First-principles data

Q: What does transition-state theory on HSE06-D3(BJ)//r2SCAN+rVV10 give for bis(tert-butylimido)bis(dimethylamido)molybdenum adsorbed on a full inhibitor layer of acetic acid (bound by AcOH + OH* → C2H3O2* + H2O; 3.4 per nm²) on amorphous SiO2 with 4.1 OH/nm² (lateral cell area 1.45 nm², under 10 Pa of gas) (remark: not checked against measurements; one patch of a glass that a learned potential made; the slab has a lower form; with estimated vibrations)?
A: The log10 of the equilibrium fractional coverage by the intact molecule, ignoring reactions (250 °C) is -7.8.

Task: estimate the transition-state theory on r2SCAN+rVV10 result for H2 adsorbed on amorphous Si3N4 with 4.3 NH2 and 4.3 NH per nm², carrying the product of N-H* + Mo(NtBu)2(NMe2)2 → N-Mo(NtBu)2(NMe2)* + HNMe2 (lateral cell area 2.33 nm², under 10 Pa of gas) (remark: not checked against measurements; one patch of a glass that a learned potential made; the slab has a lower form).
Answer: log10 of the equilibrium fractional coverage by the intact molecule, ignoring reactions (250 °C) -7.7

Q: What does transition-state theory on rev-vdW-DF2//r2SCAN+rVV10 give for (diisopropylamino)silane adsorbed on bare molybdenum(110) (lateral cell area 1.12 nm², under 10 Pa of gas) (remark: this method missed its lab check on desorption)?
A: The log10 of the equilibrium fractional coverage by the intact molecule, ignoring reactions (250 °C) is 0.0.

Task: estimate the transition-state theory on r2SCAN+rVV10 result for HfCl4 adsorbed on a full inhibitor layer of CF3COOH (bound by CF3COOH → C2O2F3* + ½ H2; 6.3 per nm²), less one molecule per cell, on bare ruthenium(0001) (lateral cell area 1.57 nm², under 10 Pa of gas) (remark: not checked against measurements; with estimated vibrations).
Answer: log10 of the equilibrium fractional coverage by the intact molecule, ignoring reactions (250 °C) -10.2

Task: estimate the transition-state theory on r2SCAN+rVV10 result for HfCl4 adsorbed on a full inhibitor layer of dichlorodimethylsilane (bound by SiMe2Cl2 → SiC2H6* + 2 Cl*; 2.0 per nm²), less one molecule per cell, on bare tungsten(110) (lateral cell area 1.48 nm², under 10 Pa of gas) (remark: not checked against measurements; the inhibitors move aside, over an unknown barrier; with estimated vibrations).
Answer: log10 of the equilibrium fractional coverage by the intact molecule, ignoring reactions (250 °C) 0.0

Task: estimate the transition-state theory on optB88-vdW//r2SCAN+rVV10 result for RuO4 adsorbed on a full inhibitor layer of butylphosphonic acid (bound by BuPO3H2 → PC4H10O3* + ½ H2; 5.4 per nm²) on bare copper(111) (lateral cell area 1.48 nm², under 10 Pa of gas) (remark: not checked against measurements; the adsorbed precursor is ionized, so this holds only at about one per cell; with estimated vibrations).
Answer: log10 of the equilibrium fractional coverage by the intact molecule, ignoring reactions (250 °C) -6.9

Task: estimate the transition-state theory on rev-vdW-DF2//r2SCAN+rVV10 result for ethanol adsorbed on amorphous Al2O3 with 7.2 OH/nm² (lateral cell area 1.11 nm², under 10 Pa of gas) (remark: not checked against measurements; one patch of a glass that a learned potential made; the slab has a lower form).
Answer: log10 of the equilibrium fractional coverage by the intact molecule, ignoring reactions (250 °C) -3.9

Task: estimate the transition-state theory on r2SCAN+rVV10 result for methylsilane adsorbed on bare Ge(100), with buckled dimers (p(2×2)) (1.28 nm² cell, gas at 10 Pa).
Answer: log10 of the equilibrium fractional coverage by the intact molecule, ignoring reactions (250 °C) -6.7

Q: What does transition-state theory on rev-vdW-DF2//r2SCAN+rVV10 give for H2O adsorbed on a full inhibitor layer of trimethoxy(propyl)silane (bound by Si(nPr)(OMe)3 + H* → SiC5H13O2* + CH4O; 2.5 per nm²) on amorphous HfO2 with 6.7 OH/nm² (lateral cell area 1.19 nm², under 10 Pa of gas) (remark: r2SCAN+rVV10 missed its lab check on layers' densities and losses; one patch of a glass that a learned potential made)?
A: The log10 of the equilibrium fractional coverage by the intact molecule, ignoring reactions (250 °C) is -7.0.

Q: What does transition-state theory on optB88-vdW//r2SCAN+rVV10 give for H2O adsorbed on a full inhibitor layer of butylphosphonic acid (bound by BuPO3H2 + OH* → PC4H10O3* + H2O; 5.6 per nm²) on Cu2O(100) with 5.6 bridging OH/nm² (model of native copper oxide) (lateral cell area 1.43 nm², under 10 Pa of gas) (remark: r2SCAN+rVV10 missed its lab check on layers' densities and losses)?
A: The log10 of the equilibrium fractional coverage by the intact molecule, ignoring reactions (250 °C) is -8.3.

Q: What does transition-state theory on rev-vdW-DF2//r2SCAN+rVV10 give for H2 adsorbed on TiN(111) capped by 1 ML O in the next-layer N positions, with one in three O bearing H (lateral cell area 0.93 nm², under 10 Pa of gas) (remark: not checked against measurements)?
A: The log10 of the equilibrium fractional coverage by the intact molecule, ignoring reactions (250 °C) is -7.6.

Q: What does transition-state theory on HSE06-D3(BJ)//r2SCAN+rVV10 give for tetrakis(dimethylamido)titanium adsorbed on a full inhibitor layer of (dimethylamino)trimethylsilane (bound by SiMe3(NMe2) + H* → SiC3H9* + C2H7N; 3.4 per nm²), less one molecule per cell, on amorphous TiO2 with 4.1 OH/nm² (lateral cell area 1.46 nm², under 10 Pa of gas) (remark: not checked against measurements; one patch of a glass that a learned potential made; with estimated vibrations)?
A: The log10 of the equilibrium fractional coverage by the intact molecule, ignoring reactions (250 °C) is -7.2.

Q: What does transition-state theory on ωB97M-V//r2SCAN+rVV10 give for MoO2Cl2 adsorbed on a full inhibitor layer of butanethiol (bound by BuSH + OH* → C4H9S* + H2O; 3.0 per nm²), less one molecule per cell, on hydroxylated m-ZrO2(-111), bridging OH coverage 4.5 nm⁻² (lateral cell area 1.33 nm², under 10 Pa of gas) (remark: not checked against measurements; with estimated vibrations)?
A: The log10 of the equilibrium fractional coverage by the intact molecule, ignoring reactions (400 °C) is 0.0.